C4H6O7Sr in P21, (100) surface, ending in O over half a plane of H and H, from the bulk band edges by r²SCAN+rVV10 → electron affinity χ 1.75 eV
GdCuO2(01-12) surface in R-3m, rhombohedral, outermost layer O, subsurface GdCu, from the bulk band edges by r²SCAN → electron affinity χ 1.78 eV